Simulation summary

formula; symmetry; theory; result
Na2PdCl4; P4/ncc; DFT (r2SCAN); "mean on site force constant (Na) 33 N/m; mean on site force constant (Pd) 220 N/m; mean on site force constant (Cl) 80 N/m"
pilsenite (Bi4Te3); R-3m; r2SCAN+rVV10; "mean on site force constant (Bi) 76 N/m; mean on site force constant (Te) 64 N/m"
Cs2TlFeF6; Fm-3m; r2SCAN+U; "mean on site force constant (Cs) 26 N/m; mean on site force constant (Tl) 51 N/m; mean on site force constant (Fe) 329 N/m; mean on site force constant (F) 78 N/m"
Sb2Se2Te; R3m; r2SCAN+rVV10; "mean on site force constant (Sb) 77 N/m; mean on site force constant (Te) 82 N/m; mean on site force constant (Se) 63 N/m"